Calculated properties

Q: What does r2SCAN meta-GGA give for CaTa2O6 (P42/mnm)?
A: The theoretical least direct gap is 3.14 eV.

Task: estimate the r2SCAN meta-GGA result for MgScAlTiO₆ (R3, #146).
Answer: theoretical least direct gap 3.86 eV

Q: What does HSE06 hybrid DFT give for CaSnTe₂ (P4/nmm, #129)?
A: The theoretical least direct gap is 0.91 eV.

Q: What does HSE06 hybrid DFT give for ZnBe₂O₃ (I4̄m2, #119)?
A: The theoretical least direct gap is 5.06 eV, the density is 4.39 g/cm³ and the energy above competing phases is 104 meV/atom.

Task: estimate the HSE06 hybrid DFT result for MgZnTe₂ (R3m, #160).
Answer: theoretical least direct gap 2.34 eV and theoretical band gap with spin-orbit coupling 2.04 eV

Task: estimate the HSE06 hybrid DFT result for Cs₂Pd₃SnSe₆ (R3̄m, #166).
Answer: theoretical least direct gap 1.72 eV

Task: estimate the HSE06 hybrid DFT result for KCuSc₂Te₄ (Cmcm, #63).
Answer: theoretical least direct gap 1.25 eV, density 5.09 g/cm³ and energy above competing phases 44 meV/atom

Q: What does HSE06 hybrid DFT give for Ga₄Si₃P₃N₁₃ (P4̄3n, #218)?
A: The theoretical least direct gap is 4.35 eV.